Computed values

With PET-MAD-S 1.6 (machine-learned potential), we obtain for trigonal Zn2SnPbW2O12 (space group P-3, No. 147) a shear modulus (Hill average) of 64.07 GPa, a Young's modulus (Hill average) of 172.6 GPa, an elastic constant C11 of 300.4 GPa, an elastic constant C12 of 165.9 GPa, an elastic constant C13 of 134.8 GPa and an elastic constant C33 of 238.0 GPa. Calculations on monoclinic Hf2W (space group C2/m, No. 12) with PET-OMat-S (machine-learned potential) yield a shear modulus (Hill average) of 53.49 GPa, a Young's modulus (Hill average) of 140.8 GPa, a Poisson's ratio (Hill average) of 0.316, a longitudinal speed of sound in a polycrystal of 3.639 km/s, a transverse speed of sound in a polycrystal of 1.887 km/s and an elastic Debye temperature of 232.0 K. With MACE-MPA-0 (machine-learned potential), we obtain for tetragonal FeCo5Zn2 (space group I4/mmm, No. 139) a shear modulus (Hill average) of 68.30 GPa, a Young's modulus (Hill average) of 181.4 GPa, an elastic constant C11 of 315.2 GPa, an elastic constant C12 of 60.31 GPa, an elastic constant C13 of 159.3 GPa and an elastic constant C33 of 194.2 GPa. Calculations on monoclinic Sn2CdO2I2 (space group C2/m, No. 12) (constrained to the Pb2CdO2I2 lattice) with rVV10 yield a shear modulus (Hill average) of 12.72 GPa, a Young's modulus (Hill average) of 32.56 GPa and a Poisson's ratio (Hill average) of 0.279. With PET-OMat-S (machine-learned potential), we obtain for IrCo2Ni8 (space group C2/m) a shear modulus (Hill average) of 96.39 GPa, a Young's modulus (Hill average) of 249.4 GPa, a Poisson's ratio (Hill average) of 0.294, a longitudinal speed of sound in a polycrystal of 5.602 km/s, a transverse speed of sound in a polycrystal of 3.028 km/s and an elastic Debye temperature of 449.8 K. With DFT (PBEsol), we obtain for NaHF2 (space group R-3m) a shear modulus (Hill average) of 10.75 GPa, a Young's modulus (Hill average) of 29.14 GPa, an elastic constant C11 of 43.81 GPa, an elastic constant C12 of 18.07 GPa and an elastic constant C13 of 27.36 GPa. With DFT (PBEsol), we obtain for RbCuC2 (space group P4/mmm) a shear modulus (Hill average) of 15.92 GPa, a Young's modulus (Hill average) of 41.27 GPa, an elastic constant C11 of 28.32 GPa, an elastic constant C12 of 15.54 GPa and an elastic constant C13 of 0.52 GPa. With PET-OMat-S (machine-learned potential), we obtain for monoclinic Ca2Fe2Ge2C (space group C2/m, No. 12) a shear modulus (Hill average) of 48.75 GPa, a Young's modulus (Hill average) of 119.6 GPa, a Poisson's ratio (Hill average) of 0.227, a longitudinal speed of sound in a polycrystal of 5.314 km/s, a transverse speed of sound in a polycrystal of 3.157 km/s and an elastic Debye temperature of 405.3 K. Calculations on monoclinic SrSbO3 (space group C2/m, No. 12) with SevenNet-l3i5 (machine-learned potential) yield a shear modulus (Hill average) of 42.37 GPa, a Young's modulus (Hill average) of 113.8 GPa, a Poisson's ratio (Hill average) of 0.343, a longitudinal speed of sound in a polycrystal of 5.542 km/s, a transverse speed of sound in a polycrystal of 2.707 km/s and an elastic Debye temperature of 368.9 K. With PET-OMat-S (machine-learned potential), we obtain for tetragonal TiV3Mn8 (space group P-4m2, No. 115) a shear modulus (Hill average) of 59.48 GPa, a Young's modulus (Hill average) of 162.4 GPa, an elastic constant C11 of 288.0 GPa, an elastic constant C12 of 141.9 GPa, an elastic constant C13 of 170.2 GPa and an elastic constant C33 of 264.1 GPa. With PET-MAD-S 1.6 (machine-learned potential), we obtain for tetragonal Nb2Ga (space group I4/mmm, No. 139) a shear modulus (Hill average) of 63.06 GPa, a Young's modulus (Hill average) of 165.3 GPa, an elastic constant C11 of 207.2 GPa, an elastic constant C12 of 138.0 GPa, an elastic constant C13 of 92.93 GPa and an elastic constant C33 of 249.3 GPa. Calculations on trigonal CdHg3Zn4Se8 (space group P3m1, No. 156) (constrained to the CdHg3Zn4S8 lattice) with Stillinger-Weber (force field) yield a shear modulus (Hill average) of 25.89 GPa, a Young's modulus (Hill average) of 70.93 GPa, an elastic constant C11 of 109.3 GPa, an elastic constant C12 of 67.24 GPa, an elastic constant C13 of 81.83 GPa and an elastic constant C33 of 165.9 GPa. With EAM (force field), we obtain for trigonal Ti5Cu3Al2 (space group P3m1, No. 156) a shear modulus (Hill average) of 30.82 GPa, a Young's modulus (Hill average) of 82.95 GPa, an elastic constant C11 of 138.8 GPa, an elastic constant C12 of 84.87 GPa, an elastic constant C13 of 53.82 GPa and an elastic constant C33 of 146.2 GPa. Calculations on hexagonal ScZrSnN (space group P-6m2, No. 187) with MACE-MPA-0 (machine-learned potential) yield a shear modulus (Hill average) of 74.20 GPa, a Young's modulus (Hill average) of 187.4 GPa, an elastic constant C11 of 239.0 GPa, an elastic constant C12 of 93.13 GPa, an elastic constant C13 of 79.32 GPa and an elastic constant C33 of 208.5 GPa. Calculations on tetragonal Pt5Cu3 (space group P4/mmm, No. 123) with MACE-MPA-0 (machine-learned potential) yield a shear modulus (Hill average) of 69.81 GPa, a Young's modulus (Hill average) of 187.4 GPa, an elastic constant C11 of 345.7 GPa, an elastic constant C12 of 92.71 GPa, an elastic constant C13 of 169.0 GPa and an elastic constant C33 of 235.0 GPa. Calculations on tetragonal UAsS (space group I4/mmm, No. 139) with SevenNet-l3i5 (machine-learned potential) yield a shear modulus (Hill average) of 53.11 GPa, a Young's modulus (Hill average) of 130.5 GPa, an elastic constant C11 of 138.9 GPa, an elastic constant C12 of 54.27 GPa, an elastic constant C13 of 40.37 GPa and an elastic constant C33 of 176.0 GPa.